{"compound": "Hf4Mo2BN", "space_group": "P-3m1", "method": "PBE", "DOS within ~0.2 eV of EF [states/eV per atom]": 0.939}
{"compound": "Si1 Ti1", "space_group": "I4̄m2", "system": "lattice parameters set to SiSn values", "method": "PBE", "DOS within ~0.2 eV of EF [states/eV per atom]": 0.532, "⟨vF⟩ [10⁵ m/s]": 2.980}
{"compound": "C2 Nb1 Ti1", "space_group": "P4/mmm", "method": "AM05", "DOS within ~0.2 eV of EF [states/eV per atom]": 0.324, "⟨vF⟩ [10⁵ m/s]": 6.185}
{"compound": "Cu6Ir3Pt", "space_group": "P-6m2", "system": "-2.4% biaxial strain in the (0001) plane", "method": "PBEsol", "DOS within ~0.2 eV of EF [states/eV per atom]": 0.884, "mean in-plane normal stress in the tension-positive convention [GPa]": -13.01}